Q: What does r2SCAN meta-GGA give for Hf2TiMoN4 (space group P4mm) (under 6 GPa)?
A: The volume change is -2.058 %.

Q: What does DFT (PBEsol) give for a sheet of Bi2Se3?
A: The conduction band minimum below the vacuum level is 5.1 eV.

Q: What does optB88-vdW give for Sc3AlN4 (space group Pmmm) (remark: doubtful: it includes the strain energy of another functional's geometry)?
A: The enthalpy of formation is -2.2 eV/atom.

Task: estimate the DFT (PBE) result for PtNiTe2 (space group P-3m1) (uniaxially strained by +0.75% along [1-100]).
Answer: average DOS within approximately ±0.2 eV of the Fermi level 0.648 states/eV per atom, strain energy 0.155 meV atom⁻¹ and σ_uniaxial (tensile > 0) 0.407 GPa

Task: estimate the PBE+D3(BJ) result for Ga2AsBi (space group P-4m2) ((110) in-plane biaxial strain of -2.25%) (remark: without LO-TO splitting).
Answer: highest-frequency Γ mode without LO–TO splitting 240 cm^-1

Q: What does DFT (PBE) give for Hf2TiSiO8 (space group Cmm2) ((100) in-plane biaxial strain of -1%)?
A: The strain energy is 4.064 meV atom⁻¹ and the ⟨σ_∥⟩ (tension positive) is -5.932 GPa.

Task: estimate the r²SCAN+rVV10 result for Pb2ZrTiO6 (space group P4mm) ((001) in-plane biaxial strain of +2.4%).
Answer: average volume per atom 14 Å3/atom

Task: estimate the WC result for Zr8C3N5 (space group C2/m) (C2/m configuration, 54% heteroatomic pairs).
Answer: average DOS within approximately ±0.4 eV of the Fermi level 0.267 states/eV per atom

Q: What does DFT-LDA give for MgZnSe2 (space group R-3m)?
A: The computed smallest direct gap is 0.738 eV.

Q: What does PBE+D3(BJ) give for GaS (space group P63mc)?
A: The C33 is 37.67 GPa and the C44 is 10.15 GPa.

Q: What does DFT (PBE) give for HfNb3O8 (space group Cm) (remark: doubtful: it includes the strain energy of another functional's geometry)?
A: The enthalpy of formation is -2.7 eV/atom.

Q: What does r²SCAN+SOC give for ZnTiIr2 (space group Fm-3m)?
A: The average volume per atom is 14 Å3/atom.

Task: estimate the PET-OMat-S (machine-learned potential) result for LiBaTiH6 (space group F-43m).
Answer: Hill shear modulus 16.29 GPa, E_Hill 41.52 GPa, C11 45.65 GPa, C12 23.13 GPa, C44 20.87 GPa and Poisson's ratio (Voigt–Reuss–Hill average) 0.274

Task: estimate the PET-OMat-S (machine-learned potential) result for Pt2Co2SiGe3 (space group Pm).
Answer: bulk elastic modulus 155 GPa

Task: estimate the SCAN result for Fe2Co4InAl (space group R-3m) (remark: doubtful).
Answer: average DOS within approximately ±0.2 eV of the Fermi level 0.443 states/eV per atom and spin polarization near the Fermi level -16.07 %

Q: What does WC give for In2GaP3 (space group P3m1)?
A: The effective mass of electrons is 0.06 m0.